DFT results

| Formula | Symmetry | Case | Theory | Remark | Result |
|---|---|---|---|---|---|
| Sc6PtSn2 | P31m, No. 157 | - | r²SCAN | - | electronic density of states near the Fermi level (within about 0.4 eV) 1.140 states/eV per atom |
| SrP2 | P2_1/c, No. 14 | (001) surface plane, 8.9 Å thick film | vdW-DF3-opt2 | doubtful: the cells may differ in a second way, such as a distortion that only some of them made, so their differences needn't come from the stated change | EA 3.42 eV |
| Y4IrIn | F-43m, No. 216 | Ir-site Co, 1/4 substitution | PBEsol | - | ΔE_sub 1.57 eV |
| TiRh4Al5 | P4/mmm, No. 123 | (110) surface plane, 8.3 Å thick film | HISS | - | calculated band-gap energy 0.00 eV |
| CdMg4O5 | I-4 | - | r²SCAN | - | median photon energy of the optical transitions 8.950 eV |
| MgMnBi2S4Cl2 | C2/m | neutral Bi vacancy, 30-atom cell, from the pure elements | r²SCAN+rVV10 | not the ground state | formation energy 2.80 eV |
| CsAuTe | - | thin (001)-oriented layer, ~14 Å thick | HSE12s | - | EA 2.18 eV |
| SrCO3 | Ama2, No. 40 | C-site B, 1/6 substitution | PBEsol | - | net spin magnetization integrated over the cell 1 μB; largest atomic spin magnetic moment 0.216 μB |